{"compound": "LaPtZnAl2", "space_group": "I4mm", "system": "on the lattice of SrPtZnAl2", "method": "AM05+SOC", "calculated band gap [eV]": 0.00}
{"compound": "H1 Rb1 S1", "space_group": "Cmcm", "system": "at a pressure of 6 GPa", "method": "AM05", "lowest optical phonon at the zone centre (negative if imaginary) [cm⁻¹]": -29.98, "mean electronic relative permittivity": 3.568, "long-wavelength refractive index (mean over directions)": 1.889}
{"compound": "I4 In1 Li2 Tl1", "space_group": "P2/m", "method": "r2SCAN", "formation energy [eV/atom]": -1.09}
{"compound": "Fe1 Ge3 Ni4", "space_group": "P4/mmm", "method": "PBEsol+DMFT", "largest lasting moment of a d shell in the paramagnet [μB]": 2.324, "largest instantaneous moment of a d shell [μB]": 2.587}
{"compound": "Cu3 V1", "space_group": "Pm-3m", "method": "HISS", "volume [Å³/atom]": 13.5}
{"compound": "Ge4 Hf1 Lu1", "space_group": "Pm", "method": "optB88-vdW", "volume [Å³/atom]": 19.6}
{"compound": "C5 Nb1 V1 W3", "space_group": "P3m1", "method": "LDA", "remark": "doubtful: it includes the strain energy of another functional's geometry", "formation energy [eV/atom]": -0.21}
{"compound": "Mg3 Se1 Te5 Zn3", "space_group": "P3m1", "method": "r2SCAN", "calculated band gap [eV]": 1.16}